Calculated properties

Q: What does rVV10 give for C16H22Br6F2N2Si (P-1) (remark: without LO-TO splitting)?
A: The highest-frequency Γ mode without LO–TO splitting is 3168 cm-1.

Q: What does LDA give for MgHgS2 (P3m1) (remark: without LO-TO splitting)?
A: The highest-frequency Γ mode without LO–TO splitting is 345 cm-1.

Q: What does PBEsol give for Na3CrI6 (P-31c) (remark: without LO-TO splitting)?
A: The highest-frequency Γ mode without LO–TO splitting is 229 cm-1.

Task: estimate the PET-OMAD-S (machine-learned potential) result for a two-dimensional structure of SnS2 (+2.4% biaxial strain in its plane) (remark: without LO-TO splitting).
Answer: highest-frequency Γ mode without LO–TO splitting 334 cm-1

Task: estimate the MACE-MPA-0 (machine-learned potential) result for Ti4Mn3Ru (Pmmm) (remark: without LO-TO splitting).
Answer: highest-frequency Γ mode without LO–TO splitting 272 cm-1

Q: What does r2SCAN give for Cu4P2O9 (Pnma) (on the lattice of Ni4P2O9) (remark: without LO-TO splitting)?
A: The highest-frequency Γ mode without LO–TO splitting is 1150 cm-1.

Q: What does PBEsol give for Y3Fe3Sn (Cmcm) (remark: without LO-TO splitting)?
A: The highest-frequency Γ mode without LO–TO splitting is 322 cm-1.

Task: estimate the MACE-MPA-0 (machine-learned potential) result for VMnPd6 (P4/mmm) (remark: without LO-TO splitting).
Answer: highest-frequency Γ mode without LO–TO splitting 209 cm-1

Task: estimate the PET-OMat-S (machine-learned potential) result for ScTi2InN (P4/mmm) (remark: without LO-TO splitting).
Answer: highest-frequency Γ mode without LO–TO splitting 546 cm-1

Task: estimate the PBEsol result for Ni5GaAs (P4/mmm) (remark: without LO-TO splitting).
Answer: highest-frequency Γ mode without LO–TO splitting 315 cm-1

Task: estimate the Stillinger-Weber (force field) result for Cd5ZnSe4Te2 (P3m1) (remark: without LO-TO splitting).
Answer: highest-frequency Γ mode without LO–TO splitting 300 cm-1

Q: What does PET-MAD-S 1.6 (machine-learned potential) give for Nb4CN3 (Cmmm) (remark: without LO-TO splitting)?
A: The highest-frequency Γ mode without LO–TO splitting is 718 cm-1.

Q: What does r2SCAN give for Ta8Ru3Zn (P4/mmm) (remark: without LO-TO splitting)?
A: The highest-frequency Γ mode without LO–TO splitting is 215 cm-1.

Task: estimate the PBEsol result for CaPtO3 (P6_3mc) (remark: without LO-TO splitting).
Answer: highest-frequency Γ mode without LO–TO splitting 674 cm-1

Q: What does PET-MAD-S 1.6 (machine-learned potential) give for Ba2GaSbO6 (Fm-3m) (remark: without LO-TO splitting)?
A: The highest-frequency Γ mode without LO–TO splitting is 705 cm-1.

Task: estimate the PBEsol result for SrSnS3 (Cmcm) (remark: without LO-TO splitting).
Answer: highest-frequency Γ mode without LO–TO splitting 329 cm-1